Computed values

According to r2SCAN+rVV10, a (010)-oriented surface of FeSeS [#14] (t$_{film}$ = 13.8 Å) has a specific surface energy of 1.49 J m⁻². At the r2SCAN meta-GGA level, Sr$_{2}$CoAuN [#123] shows a unit-cell edge length a of 5.397 angstrom and a lattice constant c of 3.526 angstrom.